Calculated properties

Re2GaC [R3m] was studied in HISS, where its DOS within ~0.2 eV of EF equals 0.527 states/eV per atom and its average vF equals 4.570 10⁵ m/s.
Within GGA-PBEsol, CdGa2Se3Te [P1] is found to have a ΔHf of -0.52 eV per atom.
Within optB88-vdW, ZrVCu [Imma] (fixed ZrVIr cell) is found to have a DOS within ~0.2 eV of EF of 1.564 states/eV per atom, a spin polarization near the Fermi level of -4.30 % and a maximum local spin moment of 0.409 μ_B.
RuCo4Al5 [P4/mmm] was studied in GGA-PBEsol, where its DOS within ~0.2 eV of EF equals 0.382 states/eV per atom, its VRH shear modulus G equals 125.6 GPa, its Hill-averaged Young's modulus equals 311.0 GPa, its elastic stiffness constant C11 equals 327.4 GPa, its elastic stiffness constant C12 equals 132.8 GPa and its elastic stiffness constant C13 equals 128.3 GPa.
Within r²SCAN, Sn3InO [Pm-3m] (under biaxial strain of -2% in the (001) plane) is found to have a ρ of 7.183 g/cc, a mean distance to the closest neighbouring atom of 2.600 Å, a minimum first-shell coordination distance d_min of Sn of 2.385 Å, a distance from tin to the furthest atom in its first coordination sphere of 2.474 Å and a strain component in the direction normal to (001) of 1.675 %.
CaCu2SiTe4 [I-42m] was studied in HSEsol, where its lowest zone-center optical phonon frequency (negative if imaginary) equals 25.05 1/cm.
MnIrCo4 [F-43m] was studied in DFT-LDA, where its magnetic moment equals 1.83 μB/atom.
Within r²SCAN, CaWO4 [P2/c] (under biaxial strain of +0.8% in the (100) plane) is found to have a strain energy Es of 0.909 meV/atom and a mean in-plane stress σ∥ (positive = tensile) of 1.399 GPa.
Within GGA-PBEsol, Co2AlGe [P4/mmm] is found to have a K0 of 199 GPa.
IrRhZnAl [F-43m] was studied in r²SCAN, where its EPC constant λ equals 0.111 and its mean free path of electrons at 300 K equals 40.04 nm.
Al4P2AsSb [P3m1] was studied in HSE, where its V/N equals 23.1 Å³/atom.
Within MACE-MPA-0 (machine-learned potential), Ti3Cu4 [I4/mmm] (under uniaxial strain of +1% in the [001] direction) is found to have a lowest zone-center optical phonon frequency (negative if imaginary) of 106.0 1/cm.
Within r²SCAN, Cu2CdSnSe3Te [Cm] (under biaxial strain of -1% in the (010) plane) is found to have a distance from tin to the furthest atom in its first coordination sphere of 2.754 Å and a strain component in the direction normal to (010) of 0.896 %.
Sc6Pt4AlGa [C2/m] was studied in optB88-vdW, where its DOS within ~0.4 eV of EF equals 0.608 states/eV per atom.
Within LAK, Sn2Si3C4Ge [P3m1] (+1% uniaxial strain along [11-20], other dimensions held) is found to have a DOS within ~0.2 eV of EF of 0.081 states/eV per atom.
Y3ScO6 [R-3] (under uniaxial strain of +2% in the [11-20] direction) was studied in HSE06+BSE, where its refractive index at 589 nm including excitonic effects equals 2.061.
Within GGA-PBEsol, NbV3O10 [P1] is found to have a me* of 1.02 m_0.
Within SCAN, HfAgGa2 [P4/mmm] (fixed NbAgGa2 cell) is found to have a calculated band-gap energy of 0.00 eV.
Within r2SCAN+D3(BJ)-ATM, InSb3STe3Se2 [Cm] is found to have a ΔHf of -0.30 eV per atom.
Within r²SCAN, Ga4AlAs3N2 [C2] (4 GPa) is found to have a V/N of 16.6 Å³/atom.
CdHg2Zn2S5 [R3m] was studied in GGA-PBEsol, where its hole effective mass (harmonic mean over directions) equals 0.173 m_0.
Within HSE, BaSrZrPdO6 [F-43m] is found to have a calculated band-gap energy of 3.04 eV.
Within PET-OMAD-S (machine-learned potential), Zr2NbMo3 [R-3m] is found to have a ΔHf of -0.09 eV per atom.
Within GGA-PBEsol, TiRuNiAl [F-43m] is found to have a K0 of 203 GPa.
SrAgO2 [C2/m] was studied in r2SCAN+D4, where its largest normal-mode wavenumber at the simulation cell's Brillouin-zone center equals 518.6 1/cm.
Within r²SCAN, SrNi2Si2 [I4/mmm] (under biaxial strain of -2.4% in the (001) plane) is found to have a strain component in the direction normal to (001) of 3.179 %.
KGaPH [P3m1] was studied in PET-MAD-S 1.6 (machine-learned potential), where its elastic stiffness constant C44 equals 27.60 GPa, its VRH Poisson's ratio equals 0.214, its polycrystalline longitudinal sound velocity equals 5.166 km/s, its aggregate shear-wave velocity VS equals 3.116 km/s and its elastic Debye temperature θD equals 379.3 K.
Pb3Ge2Se2Te3 [Imm2] was studied in HSE, where its calculated band-gap energy equals 0.84 eV.
Within r2SCAN+D3(BJ)-ATM+SOC, CsScSeTe [R3m] is found to have a ΔHf of -1.66 eV per atom.
K5AuI4 [C2/m] was studied in r²SCAN, where its calculated minimum vertical band gap equals 3.761 eV.
CaNiZn4 [P-6m2] was studied in BLYP, where its DOS within ~0.2 eV of EF equals 0.536 states/eV per atom.
Al3As2Sb [P3m1] was studied in DFT-LDA, where its hole effective mass (harmonic mean over directions) equals 0.217 m_0, its VRH shear modulus G equals 38.34 GPa, its Hill-averaged Young's modulus equals 96.50 GPa, its elastic stiffness constant C11 equals 124.0 GPa and its elastic stiffness constant C12 equals 40.50 GPa.